Within ωB97M-V//ωB97X-D3(BJ), the gas-phase fragmentation reaction [Sn(SH)₂]⁺ → [SH]⁺ + Sn(SH) (remark: not checked against measurements) is found to have a dissociation energy at 0 K of 4.66 eV.
Within ωB97M-V//ωB97X-D3(BJ), the gas-phase dissociation SiH3(OEt)⁺ → SiH3⁺ + OEt (remark: not checked against measurements; a structure keeps a stray imaginary mode) is found to have a dissociation energy at 0 K of 2.75 eV.
Within ωB97M-V//ωB97X-D3(BJ), the gas-phase fragmentation of the rearranged GaH₂F⁺ cation to GaH₂⁺ and atomic fluorine (remark: not checked against measurements) is found to have a dissociation energy at 0 K of 3.31 eV.
the gas-phase dissociation Co(CO)(NO)(NCMe)⁺ → Co(NO)(NCMe)⁺ (rearranged) + CO (NCMe: acetonitrile) was studied in ωB97M-V//ωB97X-D3(BJ) (remark: not checked against measurements; far from the other functionals; spin-contaminated; a ground state's spin is unsure), where its dissociation energy at 0 K equals 0.78 eV.
the breakup of the free CuCl(NH₂)⁻ ion into separated CuCl and NH₂⁻ fragments was studied in ωB97M-V//ωB97X-D3(BJ) (remark: not checked against measurements; the double hybrid and the other functionals disagree), where its dissociation energy at 0 K equals 4.31 eV.
Within ωB97M-V//ωB97X-D3(BJ), the breakup of the free Nb(SH)₄⁻ ion into separated Nb(SH)₃ and SH⁻ fragments (remark: not checked against measurements; a ground state's spin is unsure) is found to have a dissociation energy at 0 K of 3.11 eV.
Within ωB97M-V//ωB97X-D3(BJ), the gas-phase dissociation Htriaz⁻ → CH3CHNNNHCH(CH3)2 + CH3⁻ (parent molecule: 1,3-diisopropyltriazene) (remark: not checked against measurements; more diffuse functions might bind the anion more; the ion is at best metastable) is found to have a dissociation energy at 0 K of 2.28 eV.
Within ωB97M-V//ωB97X-D3(BJ), the gas-phase fragmentation reaction [GaH₃(AsH₃)]⁺ → [AsH₃]⁺ + GaH₃ (remark: not checked against measurements) is found to have a dissociation energy at 0 K of 0.83 eV.
the gas-phase dissociation SiHF⁻ → SiH + F⁻ was studied in ωB97M-V//ωB97X-D3(BJ) (remark: not checked against measurements), where its dissociation energy at 0 K equals 3.50 eV.
Within ωB97M-V//ωB97X-D3(BJ), the gas-phase dissociation SiEtF2⁻ → SiEtF + F⁻ (remark: not checked against measurements) is found to have a dissociation energy at 0 K of 3.43 eV.
Within ωB97M-V//ωB97X-D3(BJ), the gas-phase dissociation WH2Cl⁻ → WHCl⁻ + H (remark: not checked against measurements) is found to have a dissociation energy at 0 K of 3.14 eV.
AlClBr⁻ formation by gas-phase elimination of atomic Cl from AlCl₂Br⁻ was studied in ωB97M-V//ωB97X-D3(BJ) (remark: not checked against measurements), where its dissociation energy at 0 K equals 3.77 eV.
Within ωB97M-V//ωB97X-D3(BJ), the gas-phase dissociation SnHEt⁻ → SnEt + H⁻ (remark: not checked against measurements) is found to have a dissociation energy at 0 K of 2.80 eV.
Within ωB97M-V//ωB97X-D3(BJ), the gas-phase dissociation SnCl(OH)3⁻ → SnCl(OH)2 + OH⁻ (remark: not checked against measurements) is found to have a dissociation energy at 0 K of 3.59 eV.
Within ωB97M-V//ωB97X-D3(BJ), the gas-phase dissociation TeOF⁺ → TeO⁺ + F (remark: not checked against measurements) is found to have a dissociation energy at 0 K of 3.56 eV.
the gas-phase dissociation SiCl2(OMe2)⁺ → SiCl(OMe2) + Cl⁺ was studied in ωB97M-V//ωB97X-D3(BJ) (remark: not checked against measurements), where its dissociation energy at 0 K equals 9.75 eV.
Within ωB97M-V//ωB97X-D3(BJ), the gas-phase dissociation RhCl2(NH2)⁻ → RhCl2⁻ + NH2 (remark: not checked against measurements; unsure, as CCSD(T) disagrees) is found to have a dissociation energy at 0 K of 1.85 eV.
the gas-phase dissociation Hthd⁻ → (CH3)3CCCHC(O)C(CH3)3 + OH⁻ (parent molecule: 2,2,6,6-tetramethyl-3,5-heptanedione (enol)) was studied in ωB97M-V//ωB97X-D3(BJ) (remark: not checked against measurements; more diffuse functions might bind the anion more; the ion is at best metastable; a dipole-bound anion wouldn't show in this basis), where its dissociation energy at 0 K equals 3.47 eV.
the gas-phase dissociation MoH2F3⁺ (rearranged) → MoH2F2 + F⁺ was studied in ωB97M-V//ωB97X-D3(BJ) (remark: not checked against measurements; a ground state's spin is unsure), where its dissociation energy at 0 K equals 12.97 eV.
Within ωB97M-V//ωB97X-D3(BJ), gas-phase bond cleavage in SiHFI⁻ yielding SiHI + F⁻ (remark: not checked against measurements) is found to have a dissociation energy at 0 K of 4.07 eV.
loss of CO from gas-phase Ru(CO)₃(NH₃)⁺ to form Ru(CO)₂(NH₃)⁺ was studied in ωB97M-V//ωB97X-D3(BJ) (remark: not checked against measurements; far from the other functionals), where its dissociation energy at 0 K equals 1.47 eV.
the gas-phase dissociation AlH(NMe2)2⁺ → Al(NMe2)2 + H⁺ was studied in ωB97M-V//ωB97X-D3(BJ) (remark: not checked against measurements), where its dissociation energy at 0 K equals 9.54 eV.
Within ωB97M-V//ωB97X-D3(BJ), the gas-phase dissociation IrCp(NH3)⁻ (rearranged) → Ir(NH3)⁻ (as loosely held pieces) + Cp (remark: not checked against measurements) is found to have a dissociation energy at 0 K of 2.95 eV.
Within ωB97M-V//ωB97X-D3(BJ), AsF⁻ formation by gas-phase elimination of atomic F from AsF₂⁻ (remark: not checked against measurements) is found to have a dissociation energy at 0 K of 4.71 eV.